| formula | symmetry | system | theory | result |
|---|---|---|---|---|
| RhPt3 | R-3m | (11-20) surface, 8.2 Å film | MACE-MPA-0 (machine-learned potential) | E_surf 2.1 J/m2 |
| tetragonal NiAu8 | I4/mmm | - | MACE-MPA-0 (machine-learned potential) | C44 35.73 GPa; ν_VRH 0.418; longitudinal wave speed cL in a polycrystal 3.133 km s⁻¹; polycrystalline transverse sound velocity 1.177 km s⁻¹; elastic Debye temperature θD 153.8 K |
| cubic Ti6Sn2O | Fm-3m | neutral vacant tin site (VSn), cell size N_atoms = 36 | DFT-LDA | near-Fermi-level density of states (DOS, window half-width ≈ 0.4 eV) 1.046 states/eV per atom |
| rhombohedral BiSb2Te4 | R-3m | free-standing 2D crystal, 1L nanosheet | HSE06+D3(BJ) | work function φ 4.2 eV |